First-principles data

The C-Ti pair (CO–TiHf) in HfO2 (Pca21) (charge +1, spin 1/2, on the O site with 3 Hf at a mean 2.10 Å, about C1 symmetry, nucleus: Ti with 6 O at 1.92 to 2.20 Å and 1 C at 1.94 Å, part of the defect, 1.94 Å from the atom with the most spin) was studied in PBEsol on HSE06 geometries (remark: this charge is never the stable one; the electron may be partly the host's own), where its spin density integrated over the atom's Voronoi cell equals 0.166 electrons. Interstitial Ir (Ir_{i}) in 4H-SiC (4H polytype, charge +2, spin 1/2, about Cs symmetry, nucleus: Si with 4 C at 1.85 to 1.94 Å, 2.68 Å from the atom with the most spin) was studied in r2SCAN on HSE06 geometries (remark: this charge is never the stable one; sensitive to the k-mesh), where its spin density integrated over the atom's Voronoi cell equals 0.007 electrons.